Simulation summary

am-InGaZnO4, Zn atom (bonded to 4 O; 2.76 Å from the defect) at interstitial H (charge -1; as a hydroxyl; nearest metals Zn at 2.4 Å, In at 2.6 Å, In at 2.6 Å, Zn at 2.8 Å and In at 3.2 Å) by LAK on r²SCAN geometries (remark: such values missed their lab check; a learned potential made the glass; it may ionize in a larger cell; metals trap two of the electrons, and in HSE06 such forms are almost never as stable as charge +1; includes a lasting rearrangement of the glass) => C_Q (e²qQ/h) of ⁶⁷Zn 31.4 MHz
decomposition step of surface-bound cyclic C(CHCH3)CCHCHCH to cyclic C(CHCH2)CCHCHCH plus adsorbed H on Ru(10-15) by harmonic transition-state theory on rev-vdW-DF2 (remark: this method missed its lab check on barriers) => log₁₀ of the forward rate constant k_f (s⁻¹) at 200 °C 9.3, log₁₀ of the forward rate constant k_f (s⁻¹) at 300 °C 9.9, log₁₀ of the forward rate constant k_f (s⁻¹) at 400 °C 10.3, log10 of the backward rate constant in site⁻¹ s⁻¹ at 300 °C and unit coverages 3.7
β-Si3N4, vacancy-P pair (VN–PSi), charge -1, spin 1/2, on the N site with 3 Si at a mean 1.74 Å, about C1 symmetry, nucleus: N with 3 Si at 1.72 to 1.81 Å, 3.3 Å from the atom with the most spin by DFT-HSE06 (remark: this charge is never the stable one) => site-projected net spin of p character (PAW sphere) 0.019 electrons
Si at the Σ9 (221)[1-10] symmetric tilt grain boundary in fcc Cu, one solute atom per 0.77 nm² by DFT-PBEsol (remark: only its sign in r2SCAN was checked against measurements) => Rice-Wang embrittlement energy per solute atom, signed negative for embrittlers and positive for cohesion enhancers, solute at its lowest-energy site on either fracture surface -0.13 eV
interstitial vanadium inside the layer in free-standing monolayer 2H-WS2 by r²SCAN+rVV10 + SOC (remark: the same atoms are lower as another defect; such values missed their lab check) => (+/0) donor level above the valence band -0.02 eV, (+/0) donor level below the conduction band 1.74 eV, (+1/0) charge transition level relative to the vacuum level -5.75 eV, (0/−) acceptor level above the valence band 0.95 eV, (0/−) acceptor level below the conduction band 0.76 eV, (0/-1) charge transition level relative to the vacuum level -4.77 eV
AlN(0001) with 75% of the surface Al atoms bearing NH2 and 25% bearing NH3, reaction N-H* + HfI4 → N-HfI3* + HI, surface cell area 1.00 nm² by r²SCAN+rVV10 (remark: not checked against measurements; the adsorbed by-product has given its proton to another atom; the polar slab has an unscreened field) => reaction energy from the separated reactants to the adsorbed products -1.56 eV, by-product desorption energy 0.46 eV
cubic diamond (C), substitutional Cu impurity (CuC), charge -2, spin 1/2, about Cs symmetry, nucleus: C with 3 C at 1.49 to 1.50 Å and 1 Cu at 1.79 Å, 1.79 Å from the atom with the most spin by PBEsol on HSE06 geometries => ¹³C isotropic hyperfine parameter a_iso 66.2 MHz, b(¹³C) (where A∥ = a + 2b) 32.4 MHz, spin density integrated over the atom's Voronoi cell 0.263 electrons
Ir(Mg) Σ11 (113)/[1-10] symmetric tilt grain boundary, fcc Ir host with Mg at the boundary, 0.86 nm² per solute atom by DFT-r2SCAN (remark: this method missed its lab check) => segregation energy at the most stable site, relative to a substitutional site in bulk Ir (negative = favorable segregation) -0.21 eV
amorphous In-Zn mixed oxide with a molar In-to-Zn ratio of 2:1, O atom (bonded to 2 In and 1 Zn; 3.58 Å from the defect) at an O vacancy holding one H (charge +1; as H on metal; the missing O was bonded to 3 In; nearest metals In at 1.8 Å, In at 2.1 Å, In at 3.5 Å, In at 3.6 Å and In at 3.6 Å) by HSE06 on r²SCAN geometries (remark: such values missed their lab check; a learned potential made the glass; includes a lasting rearrangement of the glass) => ¹⁷O quadrupole coupling constant (C_Q) 5.51 MHz
nonpolar layered hexagonal GaN with its layers kept flat and 33.3% of its cation sites taken by Sc in unbroken chains along c, fully relaxed Ga32Sc16N48 supercell by r²SCAN+rVV10 => mean atomic charge of Ga from Bader analysis 1.67 e, mean atomic charge of Sc from Bader analysis 1.90 e, mean atomic charge of N from Bader analysis -1.75 e
diamond cubic Si in Fd-3m, Pt on Si's site next to Sn on Si's site, net spin 1 μB at charge +1 and 0 μB at charge 0 by DD-r²SCAN (remark: the spin is unsure; other motions may carry the capture; such barriers missed their lab check, and real ones can be far lower) => activation barrier for capture of an electron at charge +1, Marcus model 0.67 eV
Mo_1 on Au(111) by transition-state theory on r²SCAN+rVV10 (remark: this method missed its lab check on barriers; the prefactor is assumed, and may be tenfold off) => surface exchange rate per path for the adatom at 25 °C 5.4 s⁻¹, surface exchange rate per path for the adatom at 100 °C 1100 s⁻¹, surface exchange rate per path for the adatom at 250 °C 480000 s⁻¹, surface exchange rate per path for the adatom at 400 °C 1.4e+07 s⁻¹
WOF3(ads) on Si-terminated WSi2(112), tetragonal phase by rev-vdW-DF2 (remark: some starts fell apart, so it may be short-lived) => nearest-neighbor distance from adsorbate W to surface W 2.53 Å, shortest W-Si distance (adsorbate W, surface Si) 2.66 Å, shortest F-Si distance (adsorbate F, surface Si) 1.76 Å, shortest O-Si distance (adsorbate O, surface Si) 1.72 Å, max. W-F bond length (adsorbate) 2.24 Å, intramolecular W–O bond length of the adsorbed species 1.87 Å
N1 Ta1 in P-6m2, Cu diffusion via vacancies, on the N sublattice, in a pair with one N vacancy by DFT-r2SCAN (remark: not checked against measurements; may not be converged with the cell's size) => impurity–vacancy binding energy (positive if attractive) 0.89 eV
the gas-phase dissociative electron attachment e⁻ + ZnCl(OPh) → Zn(OPh) + Cl⁻ by PBE0-D3(BJ)//ωB97X-D3(BJ) (remark: not checked against measurements) => thermodynamic threshold (T = 0 K) 0.85 eV
amorphous In-Ga-Zn oxide (In:Ga:Zn = 4:1:1), H atom (neighbours Zn at 1.74 Å (which has 4 O), In at 2.08 Å (5 O), In at 2.09 Å (5 O); nearest O at 2.58 and 2.72 Å) at an O vacancy holding one H (charge 0; as H on metal; the missing O was bonded to 3 In and 1 Zn; nearest metals Zn at 1.6 Å, In at 2.1 Å, In at 2.2 Å, In at 3.6 Å and In at 3.6 Å) by HSE06 on r²SCAN geometries (remark: not checked against measurements; a learned potential made the glass; this form is never the stable one in HSE06) => isotropic part of the ¹H hyperfine tensor 6.3 MHz, smallest-magnitude principal value of the ¹H hyperfine tensor 5.6 MHz, principal ¹H hyperfine coupling constant of intermediate magnitude 5.8 MHz, principal value of A(¹H) with the largest magnitude 7.7 MHz